With r2SCAN+rVV10, we obtain for a free-standing (010)-oriented film of polar orthorhombic HfO2 (Pmn21, 6 cation layers thick) (indexed on a 3.4 × 5.1 × 3.8 Å cell, with 1 H2O taken up on each face per 26 Å² cell) (remark: not checked against measurements; sensitive to the arrangement of H) a magnitude of the vacuum-level step across the film of 0.01 eV and an ionisation energy minus that of the adsorbate-free film (taken from the bulk valence band edge, mean of both sides) of -1.67 eV.
With r2SCAN+rVV10, we obtain for a freestanding anatase (I41/amd) TiO2 (110) slab with 12 cation layers (with 3 H2O taken up on each face per 25 Å² cell) (remark: not checked against measurements; some molecules are loosely bound and turn easily; sensitive to the arrangement of H) a magnitude of the vacuum-level step across the film of 0.06 eV and an ionisation energy minus that of the adsorbate-free film (taken from the bulk valence band edge, mean of both sides) of -1.13 eV.